Within RPBE on r2SCAN geometries, V in solid solution in orthorhombic Ni2Si (#62) (element-rich limits at μi = μi(pure element) or where a vacancy formation energy reaches zero, other compounds neglected) (remark: the same calculation in r2SCAN missed its lab check) is found to have an equilibrium activation energy Q for diffusion via Ni vacancies in the Ni-rich limit, measured from its lowest-energy site of 3.19 eV and a Si-rich equilibrium activation enthalpy of diffusion via V_Ni, with its most stable site as the zero of energy of 1.76 eV.
Within DFT-r2SCAN, Sc in solid solution in cubic NiSi2 (#225) (element-rich limits at μi = μi(pure element) or where a vacancy formation energy reaches zero, other compounds neglected) (remark: this method missed its lab check; this route is in doubt) is found to have an equilibrium activation energy Q for diffusion via Ni vacancies in the Ni-rich limit, measured from its lowest-energy site of 7.07 eV and a Si-rich equilibrium activation enthalpy of diffusion via V_Ni, with its most stable site as the zero of energy of 6.23 eV.